hybrid DFT (HSE06) predicts that a neutral vacancy on the tungsten sublattice (V_{W}) (4-fold site) in W4C3 (space group #139) (calculated in a cell of 35 atoms) has a DOS within ~0.4 eV of EF of 0.320 states/eV per atom.

AM05 predicts that a neutral Pd vacancy in CoPdAs6 (space group C2/m) (32-atom cell) has a DOS within ~0.4 eV of EF of 0.347 states/eV per atom.

DFT-LDA predicts that a neutral Al vacancy (14-fold site) in CaMn4Al8 (space group Immm) (26-atom cell) has a DOS within ~0.4 eV of EF of 0.871 states/eV per atom, a M_tot per cell of 0.008 Bohr magnetons and a highest spin moment of any atom of 0.021 Bohr magnetons.

DFT (r2SCAN) predicts that a neutral vacancy on the yttrium sublattice (V_{Y}) in Cu6YGe2 (space group #123) (calculated in a cell of 36 atoms) has a DOS within ~0.4 eV of EF of 0.320 states/eV per atom.

DFT-LDA predicts that Rh3S8 (space group #148) has a DOS within ~0.4 eV of EF of 0.345 states/eV per atom.

r²SCAN+SOC gives Pt7In (space group Fm-3m) a DOS within ~0.4 eV of EF of 0.931 states/eV per atom.

MS1 predicts that silicon substituting for arsenic (Si_{As}) in HfCu2As2 (space group #164) (sublattice concentration 1/18) has a DOS within ~0.4 eV of EF of 0.177 states/eV per atom.

DFT (PBEsol) gives W7Mo2Nb12Hf7C21 (space group #1) (near pair) a DOS within ~0.4 eV of EF of 0.319 states/eV per atom.

r²SCAN+SOC gives Bi2RuSc3Y3 (space group #157) a DOS within ~0.4 eV of EF of 0.869 states/eV per atom.

BEEF-vdW gives a neutral vacancy on the silver sublattice (V_{Ag}) in PtNiAgO4 (space group #74) (calculated in a cell of 28 atoms) a DOS within ~0.4 eV of EF of 0.273 states/eV per atom, a near-EF spin polarization of 68.16 %, a M_tot per cell of 3 Bohr magnetons and a highest spin moment of any atom of 0.684 Bohr magnetons.

hybrid DFT (HSE06) predicts that germanium substituting for arsenic (Ge_{As}) in Sc3As2Se (space group #12) (sublattice concentration 1/10) has a DOS within ~0.4 eV of EF of 0.225 states/eV per atom.

DFT (PBEsol) gives molybdenum substituting for tantalum (Mo_{Ta}) (site 1 of 2) in TaTiC (space group #160) (sublattice concentration 1/8) a DOS within ~0.4 eV of EF of 0.683 states/eV per atom.

DFT (PBEsol) predicts that carbon substituting for nitrogen (C_{N}) (site 1 of 5) in W2TiCr2N5 (space group #156) (sublattice concentration 1/20) has a DOS within ~0.4 eV of EF of 0.578 states/eV per atom, a near-EF spin polarization of 2.84 %, a M_tot per cell of 0.604 Bohr magnetons and a highest spin moment of any atom of 1.293 Bohr magnetons.

DFT-LDA gives a neutral zinc-on-silicon antisite (Zn_{Si}) (5-fold site) in Zn4CaSi3 (space group #123) (calculated in a cell of 32 atoms) a DOS within ~0.4 eV of EF of 0.226 states/eV per atom.

DFT (r2SCAN) gives AlCu2Mn Heusler alloy (space group #225) a DOS within ~0.4 eV of EF of 0.320 states/eV per atom, a near-EF spin polarization of -12.74 % and a highest spin moment of any atom of 3.830 Bohr magnetons. Experiment gives AlCu2Mn (Fm-3m) an ordered moment of 4 μB (Heusler, for Mn).

DFT (r2SCAN) predicts that Zn3CuHf4 (space group #123) has a DOS within ~0.4 eV of EF of 0.684 states/eV per atom.